Computed values

Calculations on Pt$_{6}$IrFe (100) in I4/mmm (3.9 Å thick layer) with r²SCAN yield a density of states within about 0.2 eV of the Fermi level of 1.290 states/eV per atom and a spin polarisation near the Fermi level of -2.22 %.

With optB86b-vdW, we obtain for IrLaMgSi$_{2}$ (100) in I$\bar{4}$m2 (8.2 Å thick layer) a work function of 3.77 eV.

Calculations on NiCaAsN in P4/nmm with GGA-PBEsol yield a density of states within about 0.4 eV of the Fermi level of 0.371 states/eV per atom.

Calculations on Ge incorporated on the Co sublattice in D019 Co$_{3}$Mo (on 1 of 18 sublattice sites) with DFT-LDA yield a density of states within about 0.4 eV of the Fermi level of 0.980 states/eV per atom, a net spin moment of the cell of 0.000 μB and a largest spin moment on one atom of 0.000 μB.

With r²SCAN, we obtain for a neutral Cs monovacancy in MoCs$_{2}$Cl$_{4}$I$_{2}$ in I4/mmm (supercell size: 36 atoms) a net spin moment of the cell of 7 μB and a largest spin moment on one atom of 1.350 μB.

Calculations on C substituting for P in Ba5Bi2P in P-1 (1 in 4) with GGA-PBEsol yield a density of states within about 0.4 eV of the Fermi level of 0.574 states/eV per atom.

Calculations on the (010) surface of AuSn4Sb in C2/c (8.7 Å film) with HSE (remark: doubtful) yield a density of states within about 0.2 eV of the Fermi level of 0.459 states/eV per atom.

Calculations on Au$_{3}$Ca$_{4}$Sb in I4/mmm with rev-vdW-DF2 yield a density of states within about 0.4 eV of the Fermi level of 0.452 states/eV per atom.

Calculations on ordered Na$_{2}$Al$_{0.5}$Ga$_{0.5}$F$_{5}$ in C2/m with AM05 (remark: doubtful) yield a hole mass (harmonic mean over directions) of 4.073 m_e.

Calculations on Bi incorporated on the Si sublattice in Pd$_{2}$Si in Fm$\bar{3}$m (on 1 of 8 sublattice sites) with revTPSS (remark: doubtful: it includes the strain energy of another functional's geometry) yield a substitution energy of 2.51 eV.

With GGA-PBEsol, we obtain for Br incorporated on the S sublattice in ordered Mg$_{0.5}$Hg$_{0.5}$S in I$\bar{4}$2d (on 1 of 16 sublattice sites) a substitution energy of 0.43 eV.

Calculations on Al$_{2}$Au$_{8}$Mg in C2/m with GGA-PBEsol (remark: without LO-TO splitting) yield a top optical phonon of 270 cm-1.

Calculations on a (10-10) film of MgSc2B6 (about 14 Å thick ({11-20} on the underlying hexagonal axes), with Zr for the outermost Sc) with r²SCAN yield a calculated band gap of 0.00 eV.

With DFT-LDA, we obtain for Nb incorporated on the Sn sublattice (site 2 of 2) in ordered Sn$_{0.25}$Si$_{0.25}$Ge$_{0.5}$ in Pmc2$_{1}$ (on 1 of 8 sublattice sites) (remark: doubtful: it includes the strain energy of another functional's geometry) a substitution energy of 2.37 eV.

Calculations on a 2D sheet of TlLiCl$_{4}$ in C2/m (thickness of 3 layers) with HSE06+D3 yield a calculated band gap of 3.50 eV.

Calculations on CuIrBa$_{2}$S$_{5}$O in Cm with PBEsol+DMFT yield a largest lasting moment of a d shell in the paramagnet of 0.002 μB, a largest instantaneous moment of a d shell of 0.292 μB and a mass enhancement of the quasiparticles of 1.000.

Calculations on a neutral S monovacancy (next to 3 Cd and 1 Mg) in ordered Mg$_{0.125}$Cd$_{0.75}$Zn$_{0.125}$S in P$\bar{4}$2m (supercell size: 32 atoms) with r²SCAN yield a calculated widest gap near the Fermi level of 1.957 eV and a calculated gap between filled and empty levels of 1.957 eV.

With r²SCAN, we obtain for a neutral Si-on-Mo antisite in MoW$_{2}$VSi$_{8}$ in P4/mmm (48 atoms per supercell, pure elements as reference) a defect formation energy of 5.69 eV.

Calculations on ordered InP$_{0.25}$Sb$_{0.75}$ in R3m with DFT-LDA yield a density of states within about 0.4 eV of the Fermi level of 0.080 states/eV per atom.

Calculations on a (001) thin film of Co$_{3}$Ru$_{2}$ (~13 Å thick ({110} of the parent cubic lattice), outermost Ru replaced by Cu) with HSE yield a calculated band gap of 0.00 eV.

Calculations on Bi incorporated on the Se sublattice in a sheet of ordered MoS$_{0.5}$Se$_{0.5}$Te (on 1 of 6 sublattice sites) with GGA-PBEsol (remark: doubtful) yield a net spin moment of the cell of 0.500 μB and a largest spin moment on one atom of 0.081 μB.

Calculations on Ir$_{11}$TaNb$_{4}$ in P4/mmm (middle pair) with mBEEF (remark: doubtful: it includes the strain energy of another functional's geometry) yield an interaction energy of the pair (negative for attraction) of -0.339 eV.

Calculations on Mo substituting for Ta in TaNbCo3Cu in Amm2 (1 in 6) with rev-vdW-DF2 (remark: doubtful: it includes the strain energy of another functional's geometry) yield a substitution energy of 0.53 eV.

Calculations on Li incorporated on the Zn sublattice (site 3 of 3) in Ga$_{3}$Zn$_{4}$CuLa$_{2}$ in C222 (on 1 of 12 sublattice sites) with r²SCAN yield a lattice constant a of 6.117 Å, a lattice constant b of 6.093 Å, a lattice constant c of 10.34 Å, a mean distance from the doped site to its 5 nearest neighbours of 2.633 Å and a change in volume per atom of 0.524 %.

With WC, we obtain for ordered Hg$_{0.5}$Zn$_{0.5}$Se in I$\bar{4}$2d an elastic constant C11 of 68.61 GPa, an elastic constant C12 of 50.05 GPa, an elastic constant C13 of 51.11 GPa and an elastic constant C33 of 68.59 GPa.

Calculations on a neutral Ti-on-Al antisite in TiAlTa2C4 in P2/m (32-atom cell) with HSE12s yield a density of states within about 0.4 eV of the Fermi level of 0.188 states/eV per atom.

With GGA-PBEsol, we obtain for Ti$_{2}$HfSb (001) in Cmcm (7.8 Å thick layer) a surface energy of 1.95 J/m2.

Calculations on ZnBeTe$_{2}$ in Cm with GGA-PBEsol yield a volume of 25.0 Å³/atom.

Calculations on a neutral Ga monovacancy (next to 1 As, 2 P and 1 Sb) in ordered GaP$_{0.75}$As$_{0.125}$Sb$_{0.125}$ in Amm2 (32 atoms per supercell, pure elements as reference) with PET-OMAD-S+D3(BJ) (machine-learned potential) yield a defect formation energy of 2.39 eV.

With rev-vdW-DF2, we obtain for a neutral S monovacancy in ordered GaSe$_{0.5}$S$_{0.5}$ in R3m (28 atoms per supercell, pure elements as reference) a defect formation energy of 3.16 eV.

Calculations on Y2Rh2Au in P4/mbm with MACE-MPA-0 (machine-learned potential) yield a shear modulus (Hill average) of 26.98 GPa, a Young's modulus (Hill average) of 74.60 GPa, an elastic constant C11 of 129.4 GPa, an elastic constant C12 of 105.2 GPa, an elastic constant C13 of 86.79 GPa and an elastic constant C33 of 135.6 GPa.

Calculations on P incorporated on the C sublattice (next to 3 Ti and 3 W) in Ti$_{2}$WZr$_{2}$C$_{5}$ in R3m (on 1 of 20 sublattice sites) with r²SCAN+D3(BJ) yield a substitution energy of 0.05 eV.